Calculated properties

When the reaction Mo(PhEt)2 → Mo(PhEt)* + PhEt* (Mo(PhEt)2 = bis(ethylbenzene)molybdenum) at a full inhibitor layer of aniline (bound by aniline → C6H6N* + ½ H2; 4.5 per nm²) on bare TiN(100) slab (surface cell area 1.78 nm², p = 10 Pa) is calculated with transition-state theory on rev-vdW-DF2//r2SCAN+rVV10 (remark: not checked against measurements; a structure isn't fully relaxed; a surface atom is drawn up, over an unknown barrier; from a constrained structure, not a true saddle; its electronic state is in doubt; the final products' energy is unknown; with estimated vibrations), the log₁₀ of the net reaction rate per surface site (s⁻¹) at 150 °C, side reactions ignored is -60.8, the log₁₀ of the net reaction rate per surface site (s⁻¹) at 250 °C, side reactions ignored is -49.5 and the log₁₀ of the net reaction rate per surface site (s⁻¹) at 350 °C, side reactions ignored is -41.8.
We ran LDA on r2SCAN+rVV10 geometries on a shorted capacitor of polar (Pca21) Hf0.5Zr0.5O2 (111) between Ni(111) electrodes (6 cation planes thick, ordered alloy, fcc Ni strained to fit the film, abrupt single-domain model, polarization counted from cubic fluorite) (remark: not checked against measurements) and found that its out-of-plane electric field E_film (negative if opposed to the polarization P) is 0.2 MV/cm.